{"formula": "Eu2Pd2Al", "sg": "#43", "xc": "PBEsol", "volume [Å³/atom]": 22}